crystal; space group; case; functional; remark; result; lab value
iron disilicide; Fmmm; on the lattice of FeGe2; DFT-PBEsol; -; "density of states within about 0.4 eV of the Fermi level 0.454 states/eV per atom; largest spin moment on one atom 1.260 μB"; -
TiV3O8; P2/m; -2.25% biaxial strain in the (001) plane, other dimensions held; DFT-PBEsol; -; "density of states within about 0.4 eV of the Fermi level 0.438 states/eV per atom; spin polarisation near the Fermi level 66.09 %; largest spin moment on one atom 1.079 μB; energy relative to the unstrained cell 18.04 meV/atom; mean in-plane stress, positive in tension -12.61 GPa"; -
MoNbAl4; P2; -; DFT-PBEsol; -; density of states within about 0.4 eV of the Fermi level 0.766 states/eV per atom; -
NbAl12; Im-3; -; AM05; -; density of states within about 0.4 eV of the Fermi level 0.465 states/eV per atom; -
Nb2TiVO8; Pmmm; -; DFT (LDA); doubtful: the cells may be in different spin or electronic states, so their differences needn't come from the stated change; density of states within about 0.4 eV of the Fermi level 0.534 states/eV per atom; -
manganese gallium nitride; P4/mmm; +1.5% biaxial strain in the (001) plane; DFT-PBEsol; not the ground state; "density of states within about 0.4 eV of the Fermi level 0.908 states/eV per atom; largest spin moment on one atom 1.666 μB; energy relative to the unstrained cell 5.859 meV/atom; mean in-plane stress, positive in tension 6.085 GPa"; unstrained Mn3GaN (cubic, Pm-3m): ordered moment 2.34 μB (for Mn, 4.2 K)
FeB2N3; R32; spins alternating (10-10) planes; DFT (LDA); -; "density of states within about 0.4 eV of the Fermi level 0.428 states/eV per atom; largest spin moment on one atom 0.792 μB"; -
Hf2ZrNbO8; Pmm2; -1.5% uniaxial strain along [100]; DFT-PBE; doubtful; density of states within about 0.4 eV of the Fermi level 0.261 states/eV per atom; -
HfMoSe4; P-3m1; -; r2SCAN+rVV10; -; density of states within about 0.4 eV of the Fermi level 0.137 states/eV per atom; -
lithium iron nitride; Ibam; +5.4% shear strain between [001] and [100]; RPBE; -; "density of states within about 0.4 eV of the Fermi level 0.351 states/eV per atom; spin polarisation near the Fermi level -39.36 %; largest spin moment on one atom 0.828 μB"; -
Hf3VO8; Pmm2; -; WC; doubtful; "density of states within about 0.4 eV of the Fermi level 0.180 states/eV per atom; spin polarisation near the Fermi level 99.93 %"; -
HfWN2; P-6; +0.8% biaxial strain in the (0001) plane; DFT-PBE; -; "density of states within about 0.4 eV of the Fermi level 0.164 states/eV per atom; energy relative to the unstrained cell 2.737 meV/atom; mean in-plane stress, positive in tension 4.745 GPa"; -
TaMo3S6Se2; Imm2; -1% uniaxial strain along [100]; AM05; doubtful; density of states within about 0.4 eV of the Fermi level 0.237 states/eV per atom; -
Cu4SnBi10; R3m; on the lattice of Cu4SnSb10; rev-vdW-DF2; -; density of states within about 0.4 eV of the Fermi level 0.554 states/eV per atom; -
Fe2ScIn3S8; R-3m; -0.75% biaxial strain in the (0001) plane; DFT-PBE; -; "density of states within about 0.4 eV of the Fermi level 0.387 states/eV per atom; spin polarisation near the Fermi level -97.11 %; largest spin moment on one atom 3.257 μB; energy relative to the unstrained cell 1.050 meV/atom; mean in-plane stress, positive in tension -0.991 GPa"; -
Cr2Nb2C3Si; P3m1; -1% biaxial strain in the (0001) plane; DFT (LDA); -; "density of states within about 0.4 eV of the Fermi level 0.736 states/eV per atom; spin polarisation near the Fermi level 13.76 %; largest spin moment on one atom 1.010 μB; energy relative to the unstrained cell 2.800 meV/atom; mean in-plane stress, positive in tension -3.972 GPa"; -
BaAuFeAs2; F222; -; DFT-PBE; -; "density of states within about 0.4 eV of the Fermi level 0.473 states/eV per atom; largest spin moment on one atom 2.851 μB"; -
IrCu3Al8; C222; +3% biaxial strain in the (001) plane, other dimensions held; DFT-PBE; -; "density of states within about 0.4 eV of the Fermi level 0.418 states/eV per atom; mean in-plane stress, positive in tension 6.520 GPa"; -
WPd; P4/mmm; -; MS2; -; density of states within about 0.4 eV of the Fermi level 0.816 states/eV per atom; -
HfZrNb2O8; P-4m2; -; MS2; doubtful: the average over energy may be far from the value at the Fermi level itself, and can even change the other way; density of states within about 0.4 eV of the Fermi level 0.509 states/eV per atom; -
HfWNb2O8; Cmm2; -; PBEsol+U; -; density of states within about 0.4 eV of the Fermi level 0.425 states/eV per atom; -
Ti6VC2N5; R3m; +0.5% biaxial strain in the (0001) plane; DFT-PBE; -; density of states within about 0.4 eV of the Fermi level 0.393 states/eV per atom; -
NbWMo2Se8; P3m1; at 2 GPa; PBE+D3(BJ); -; density of states within about 0.4 eV of the Fermi level 0.216 states/eV per atom; -
NbSSe; P3m1; +2.4% biaxial strain in the (0001) plane, other dimensions held; PBE+D3(BJ); doubtful; density of states within about 0.4 eV of the Fermi level 0.724 states/eV per atom; -